Computed values

r2SCAN+rVV10//rev-vdW-DF2 predicts that the reaction N2H4* → NH2NH* + H* on Ru(10-15) precovered with 0.6 cymene per nm² (1.69 nm² cell, cymene: p-cymene) (remark: the same calculation in rev-vdW-DF2 missed its lab check on clean surfaces' barriers; the search may have missed a lower arrangement of the layer; the clean surface's cell may differ in width) has an E_TS(covered) − E_TS(clean), both relative to the gas phase of 0.12 eV.
r2SCAN+rVV10//rev-vdW-DF2 gives the reaction Rh(hfac)(CO)2* → Rh(hfac)(CO)* + CO* on Rh(211) precovered with 5.6 CO per nm² (1.78 nm² cell, hfac: hexafluoroacetylacetonate) (remark: the same calculation in rev-vdW-DF2 missed its lab check on clean surfaces' barriers; the slab's lower magnetic state isn't used; it binds differently on the clean surface) an E_TS(covered) − E_TS(clean), both relative to the gas phase of 1.36 eV.
rev-vdW-DF2 predicts that the reaction Mo(C6H6)(CO)3* + O* → Mo(CO)3* + cyclo[CH(O)CHCHCHCHCH]* on Mo(110) precovered with 9.1 O per nm² (simulation cell of 1.75 nm² in the surface plane) (remark: this method missed its lab check on clean surfaces' barriers; the path's real top is probably higher; only an estimate, as no saddle converged; the clean surface's cell may differ in width; the clean surface's value is doubtful) has an E_TS(covered) − E_TS(clean), both relative to the gas phase of 2.37 eV.
optB88-vdW//rev-vdW-DF2 predicts that the reaction Ir(MeCp)(cod)* → Ir(cyclo[C(CH2)CHCHCHCH])(cod)* + H* on Ir(111) precovered with 7.4 O per nm² (1.61 nm² cell, cod: 1,5-cyclooctadiene) (remark: the same calculation in rev-vdW-DF2 missed its lab check on clean surfaces' barriers; it binds differently on the clean surface) has an E_TS(covered) − E_TS(clean), both relative to the gas phase of 0.40 eV.
rev-vdW-DF2 gives the elementary step Si3H8* ⟶ SiH3SiH2* + SiH3* on TaSi2(10-12) (Si termination) precovered with 3.9 N(CH3)2/nm² (simulation cell of 1.53 nm² in the surface plane) (remark: this method missed its lab check on clean surfaces' barriers; the surface itself rearranges; the layer rearranges into a higher form than its reference, and a lower one may exist; only an estimate, as no saddle converged; it binds differently on the clean surface; the clean surface's value is doubtful) an E_TS(covered) − E_TS(clean), both relative to the gas phase of 1.87 eV.
optB88-vdW//rev-vdW-DF2 predicts that the dissociation of adsorbed SiH3CH3 into adsorbed SiH2CH3 and H on the C-covered, Si-terminated Mo3Si(110) surface (11.1 C nm⁻²) (simulation cell of 1.35 nm² in the surface plane) (remark: the same calculation in rev-vdW-DF2 missed its lab check on clean surfaces' barriers; the layer has a lower arrangement that the search missed; the surface itself rearranges; counts from the reactant's rearranged layer; may include a further rebuilding of the surface; it binds differently on the clean surface) has an E_TS(covered) − E_TS(clean), both relative to the gas phase of 1.01 eV.
RPBE//rev-vdW-DF2 predicts that SiHCl3* dissociating to SiCl3* + H* on Ni/Si-terminated NiSi(111) at 0.6 iPr-dad/nm² (1.54 nm² cell, iPr-dad: 1,4-diisopropyl-1,4-diazabutadiene) (remark: the clean surface's cell may differ in width) has an E_TS(covered) − E_TS(clean), both relative to the gas phase of -0.09 eV.
rev-vdW-DF2 gives the reaction H2* → 2 H* on Al-terminated γ-TiAl(110) precovered with 11.0 Cl per nm² (simulation cell of 1.37 nm² in the surface plane) (remark: this method missed its lab check on clean surfaces' barriers; the layer has a lower arrangement that the search missed; the barrier may be too high, as the path starts above the reactants' lowest state; the surface itself rearranges; counts from the reactant's rearranged layer; the top may be too high, as its layer is in a higher form than the reactant's; may include a further rebuilding of the surface; the layer is metastable; the saddle is mainly another motion than the bond's breaking; it binds differently on the clean surface) an E_TS(covered) − E_TS(clean), both relative to the gas phase of 0.70 eV.
RPBE//rev-vdW-DF2 predicts that the reaction Al(CH3)3* → Al(CH3)2* + CH3* on Al-terminated RuAl(100) precovered with 13.0 F per nm² (1.07 nm² cell) (remark: the surface itself rearranges; the layer rearranges into a higher form than its reference, and a lower one may exist; an earlier saddle may be higher; it binds differently on the clean surface) has an E_TS(covered) − E_TS(clean), both relative to the gas phase of 0.01 eV.
optB88-vdW//rev-vdW-DF2 predicts that CoCl2* → CoCl* + Cl* on a CoSi(100) slab (Co/Si-terminated) with a preadsorbed Cl coverage of 8.5 nm⁻² (simulation cell of 1.17 nm² in the surface plane) (remark: the same calculation in rev-vdW-DF2 missed its lab check on clean surfaces' barriers; the barrier may be too high, as the path starts above the reactants' lowest state; the surface itself rearranges; the layer rearranges into a higher form than its reference, and a lower one may exist; only an estimate, as no saddle converged) has an E_TS(covered) − E_TS(clean), both relative to the gas phase of 3.52 eV.
rev-vdW-DF2 predicts that the reaction Ni(Me-amd)2* → Ni(Me-amd)* + Me-amd* on Al/Ni-terminated NiAl(110) precovered with 21.9 Ni per nm² (1.64 nm² cell, Me-amd: N,N'-dimethylacetamidinate) (remark: this method missed its lab check on clean surfaces' barriers; DFT didn't follow the whole path; it binds differently on the clean surface) has an E_TS(covered) − E_TS(clean), both relative to the gas phase of -1.19 eV.
optB88-vdW//rev-vdW-DF2 predicts that Ti(N(CH3)2)4* → Ti(N(CH3)2)3* + N(CH3)2* over Si-terminated C54 TiSi2(111) at 5.5 preadsorbed I per nm² (simulation cell of 1.82 nm² in the surface plane) (remark: the same calculation in rev-vdW-DF2 missed its lab check on clean surfaces' barriers; the barrier may be too high, as the path starts above the reactants' lowest state; the layer rearranges into a higher form than its reference, and a lower one may exist; the clean surface was searched harder than the layer; it binds differently on the clean surface) has an E_TS(covered) − E_TS(clean), both relative to the gas phase of 1.03 eV.